First-principles data

At the r2SCAN+rVV10 level, the band of the bend of OH bonded to three Hf (mixed with the bend of OH bonded to two Hf; antisymmetric Hf-O stretch of O bonded to three Hf; the lower in wavenumber of 2 such; one mode per cell) at the reacting site after the step O-H* + HfCl4 → O-HfCl3* + HCl on hydroxylated monoclinic HfO2(001) slab carrying 7.6 bridging OH groups per square nanometer (1.1 nm² surface cell) (remark: the product may have lower forms; less sure, as it couples to atoms that were held) shows a relative contribution of the named vibration to the band of 26 %.
At the r2SCAN+rVV10 level, the band of the bend of OH bonded to Si (the lower in wavenumber of 2 such; 2 modes per cell) at the reacting site before the step Al-O-H* + HfCl4 → Al-O-HfCl3* + HCl (earlier: AlMe3 monomer binds at O-H and loses Me as CH4, then H2O replaces the grafted group's Me with OH, releasing CH4 (twice)) on SiO2(101) (α-cristobalite, 4.9 single silanols/nm²) (1.6 nm² surface cell) (remark: less sure, as it couples to atoms that were held) shows a relative contribution of the named vibration to the band of 47 %.
According to r2SCAN+rVV10, the band of the skeletal bend at Ti bonded to three N and three Ru (one mode per cell) at the reacting site after the step Ti(NMe2)4 → Ti(NMe2)3* + NMe2* on bare Ru(0001) (1.0 nm² cell) (remark: the product may have lower forms) has a relative contribution of the named vibration to the band of 22 %.
According to r2SCAN+rVV10, the band of the bend of CH bonded to two C and Mo (the 3rd highest in wavenumber of 3 such; 2 modes per cell) at the reacting site after the step C5H5* → C5H4* + H* (earlier: Cp is adsorbed alone) on bare (110)-oriented Mo (1.1 nm² surface cell) (remark: the product may have lower forms) has a relative contribution of the named vibration to the band of 66 %.
At the r2SCAN+rVV10 level, the band of the rock of NH2 bonded to Si (2 modes per cell) at the reacting site before the step N-HfCl(NH2)2* + NH3 → N-Hf(NH2)3* + HCl (earlier: HfCl4 binds at N-H and loses Cl as HCl, then NH3 replaces the grafted group's Cl with NH2, releasing HCl (twice)) on β-phase Si3N4 (0001) surface with areal densities of 6.0 NH2/nm² and 6.0 NH/nm² (1.5 nm² surface cell) shows a relative contribution of the named vibration to the band of 77 %.
At the r2SCAN+rVV10 level, the band of the bend of OH bonded to Al and In (the lower in wavenumber of 2 such; one mode per cell) at the reacting site after the step O-H* + O-AlCl2* → (O)2AlCl* + HCl (earlier: AlCl3 monomer binds at O-H and loses Cl as HCl) on amorphous InGaZnO4 with a surface OH density of 6.9 nm⁻² (1.2 nm² surface cell) (remark: one small patch, and a learned potential made the glass; other bonds also changed, which the equation doesn't show; the product may have lower forms; less sure, as it couples to atoms that were held) shows a relative contribution of the named vibration to the band of 50 %.
According to r2SCAN+rVV10, the band of the rock of CH3 bonded to Si (mixed with the antisymmetric Si-C stretch of CH3 bonded to Si; Al-O stretch of OH bonded to two Al; the 3rd highest in wavenumber of 3 such; 2 modes per cell) at the reacting site after the step O-H* + SiMe3(NMe2) → O-SiMe3* + HNMe2 on hydroxyl-terminated α-Al2O3(0001) (15.3 μ-OH/nm²) (1.4 nm² surface cell) (remark: the product may have lower forms) has a relative contribution of the named vibration to the band of 50 %.
At the r2SCAN+rVV10 level, the band of the bend of CH bonded to two C and Hf (mixed with the C-C stretch of CH bonded to two C and Hf; the 3rd highest in wavenumber of 6 such; 6 modes per cell) at the reacting site after the step Si-H* + Hf(MeCp)2Me(OMe) → Si-Hf(MeCp)2(OMe)* + CH4 on Si(100)-(2×1):H with one H bonded to each Si of every dimer (1.2 nm² surface cell) (remark: the product may have lower forms) shows a relative contribution of the named vibration to the band of 59 %.
At the r2SCAN+rVV10 level, the band of the skeletal bend at N bonded to two C and two Ir (mixed with the antisymmetric Ir-N stretch of N bonded to two C and two Ir; skeletal bend at Ir bonded to 9 Ir and N; the lower in wavenumber of 2 such; one mode per cell) at the reacting site after the step SiMe3* → SiMe2* + Me* (earlier: SiMe3(NMe2) dissociates at its bond to NMe2) on bare (111)-oriented Ir (1.0 nm² surface cell) (remark: the product may have lower forms) shows a relative contribution of the named vibration to the band of 45 %.
At the r2SCAN+rVV10 level, the band of the Hf-N stretch of NH bonded to Al and Hf (mixed with the Hf-N stretch of NH2 bonded to Hf; one mode per cell) at the reacting site before the step N-H* + N-Hf(NH2)3* → (N)2Hf(NH2)2* + NH3 (earlier: HfCl4 binds at N-H and loses Cl as HCl, then NH3 replaces the grafted group's Cl with NH2, releasing HCl (three times)) on AlN(10-10) slab with a single H adsorbed on every top-layer N and a single NH2 on every top-layer Al (0.9 nm² surface cell) (remark: less sure, as it couples to atoms that were held) shows a relative contribution of the named vibration to the band of 38 %.
According to r2SCAN+rVV10, the band of the antisymmetric deformation of CH3 bonded to Al (mixed with the antisymmetric deformation of CH3 bonded to Si; 2 modes per cell) at the reacting site after the step SiMe3* → SiMe2* + Me* (earlier: SiMe3(NMe2) dissociates at its bond to NMe2) on bare Al(111) (1.1 nm² cell) (remark: the product may have lower forms) has a relative contribution of the named vibration to the band of 67 %.